First-principles data

Formula; Space group; System; Theory; Remark; Result
PbSbAsO6; P312; -; r2SCAN+rVV10; -; "hole eff. mass (directional harmonic avg.) 0.635 m_e; ΔH_mix relative to PbSb2O6 (P-31m) and PbAs2O6 (P-31m) 15.09 meV atom⁻¹"
C1 Li1 Na1 O3; C2/m, #12; -; r2SCAN meta-GGA; doubtful; electron effective mass m* 0.69 m_e
TaP; I41md; (110) surface, 4.7 Å film; GGA-PBEsol; -; WF 4.65 eV
GeSiO4; Cmmm; (010) surface, 6.2 Å film; GGA-PBEsol; -; ionization potential (IP) 8.03 eV